Simulation summary

At the r²SCAN level, H diffusion along the Σ3 (112)[1-10] symmetric tilt grain boundary in fcc Ir (remark: this method missed its lab check) shows an energy of substitutional H relative to the lowest-energy H configuration there of 1.13 eV and a ΔE(H_i) relative to the most stable H state there of 0.00 eV.